{"formula": "Ni4Al3Ge", "sg": "Im-3m", "xc": "PET-OMat-S (machine-learned potential)", "transverse wave speed c_T in a polycrystalline solid [km/s]": 2.947, "Debye temperature (elastic) [K]": 428.8}
{"formula": "SrInAlTeSe3", "sg": "Aem2", "xc": "PET-MAD-S 1.6 (machine-learned potential)", "transverse wave speed c_T in a polycrystalline solid [km/s]": 1.871, "Debye temperature (elastic) [K]": 198.0}
{"formula": "K2NaInI4", "sg": "P2/m", "xc": "GGA-PBEsol", "transverse wave speed c_T in a polycrystalline solid [km/s]": 1.320, "Debye temperature (elastic) [K]": 128.5}
{"formula": "YScS2", "sg": "P4/mmm", "xc": "PET-OMAD-S (machine-learned potential)", "transverse wave speed c_T in a polycrystalline solid [km/s]": 3.255, "Debye temperature (elastic) [K]": 406.6}
{"formula": "SnPtO4", "sg": "P2/m", "xc": "GGA-PBEsol", "transverse wave speed c_T in a polycrystalline solid [km/s]": 3.139, "Debye temperature (elastic) [K]": 462.8}
{"formula": "Rb2TeBrCl5", "sg": "Cm", "xc": "SevenNet-l3i5 (machine-learned potential)", "transverse wave speed c_T in a polycrystalline solid [km/s]": 0.764, "Debye temperature (elastic) [K]": 79.32}
{"formula": "ordered KI0.25Cl1.75", "sg": "P1", "xc": "PET-OMAD-S (machine-learned potential)", "transverse wave speed c_T in a polycrystalline solid [km/s]": 1.456, "Debye temperature (elastic) [K]": 150.9}
{"formula": "ordered Al0.75Ga0.25Te", "sg": "Pm-3m", "xc": "PET-MAD-S 1.6 (machine-learned potential)", "transverse wave speed c_T in a polycrystalline solid [km/s]": 2.542, "Debye temperature (elastic) [K]": 288.8}
{"formula": "Ta4V4Al3Sn", "sg": "P2/m", "xc": "MACE-MPA-0 (machine-learned potential)", "transverse wave speed c_T in a polycrystalline solid [km/s]": 2.849, "Debye temperature (elastic) [K]": 369.7}
{"formula": "Ag4Sn2S2TeSe3", "sg": "P1", "xc": "PET-OMat-S (machine-learned potential)", "transverse wave speed c_T in a polycrystalline solid [km/s]": 1.518, "Debye temperature (elastic) [K]": 167.2}
{"formula": "Sc6OsRu3Au2", "sg": "I4mm", "xc": "PET-OMAD-S (machine-learned potential)", "transverse wave speed c_T in a polycrystalline solid [km/s]": 2.418, "Debye temperature (elastic) [K]": 314.7}
{"formula": "Zn4S2SeTe", "sg": "Cm", "xc": "r²SCAN", "transverse wave speed c_T in a polycrystalline solid [km/s]": 2.473, "Debye temperature (elastic) [K]": 291.3}